With PBEsol, we obtain for Li₄SnH₄ in I4/m a ρ_calc of 2.691 g/cm3, an a of 7.012 Å and a ⟨dNN⟩ (Sn site, 4-fold coordination) of 2.492 Å.
With PBEsol, we obtain for LiDyPd4 in F-43m (-2.25% biaxial strain in the (001) plane) a ρ_calc of 9.817 g/cm3, an avg. NN distance rNN of 2.715 Å, a d_min(Pd–first shell) of 2.558 Å, a distance from Pd to its farthest first-shell neighbor of 2.634 Å and an ε⊥ (normal to the (001) plane) of 2.349 %.
Calculations on ordered InSb₀.₂₅P₀.₇₅ in P-43m ((001) biaxial strain, ε = +1.5%) with r2SCAN yield a ρ_calc of 4.942 g/cm3, an avg. NN distance rNN of 2.621 Å, a d_min(In–first shell) of 2.599 Å, a distance from In to its farthest first-shell neighbor of 2.763 Å and an ε⊥ (normal to the (001) plane) of -1.613 %.
Calculations on ordered Mg₀.₅Hg₀.₂₅Zn₀.₂₅O in I4mm with PBE yield a ρ_calc of 6.656 g/cm3, an avg. NN distance rNN of 2.071 Å, an a of 4.226 Å and a lattice parameter c of 21.16 Å.